Crystal	Symmetry	Functional	Calculated band gap [eV]
SiCO4	P2_1	r2SCAN+D4	7.29